Sn2InBa2 (No. 12) / r2SCAN / Ba 5p electron count per atom (filled states) 6.0 / occupied Ba 5p band center relative to the Fermi level -14.22 eV / In 5s electron count per atom (filled states) 1.3 / occupied In 5s band center relative to the Fermi level -5.82 eV / In 5p electron count per atom (filled states) 2.3 / occupied In 5p band center relative to the Fermi level -3.06 eV
TaCrAl (Amm2) / r2SCAN / Ta 5d electron count per atom (filled states) 4.0 / occupied Ta 5d band center relative to the Fermi level -2.03 eV / Cr 3d electron count per atom (filled states) 5.2 / occupied Cr 3d band center relative to the Fermi level -1.93 eV / Al 3p electron count per atom (filled states) 2.4 / occupied Al 3p band center relative to the Fermi level -3.50 eV
Mo2Ba5N7 (No. 2) / r2SCAN / Ba 5p electron count per atom (filled states) 5.9 / VBM-referenced center of mass of the occupied Ba 5p partial DOS -13.10 eV / Mo 4d electron count per atom (filled states) 4.0 / VBM-referenced center of mass of the occupied Mo 4d partial DOS -4.00 eV / N 2p electron count per atom (filled states) 4.3 / VBM-referenced center of mass of the occupied N 2p partial DOS -2.74 eV
SnFeOS (No. 129) / r2SCAN / O 2p electron count per atom (filled states) 5.2 / occupied O 2p band center relative to the Fermi level -5.40 eV / S 3p electron count per atom (filled states) 4.6 / occupied S 3p band center relative to the Fermi level -4.15 eV